Calculated properties

compound	system	method	remark	energy relative to AbBcA BcAaB stacking [meV per unit cell]	vdW gap d_vdW (atomic plane to atomic plane) [Å]
bilayer of α-In2Se3-type Ga2Se3 (fourfold side up) on α-In2Se3-type Ga2Se3 (fourfold side down) with its upper layer shifted 7/12 of the cell's long diagonal from AbBcA AbCcA stacking	sites lettered from the bottom, anions in capitals, AbBcA BcAaB is at 1/3	r2SCAN+rVV10	not checked against measurements	15.40	3.316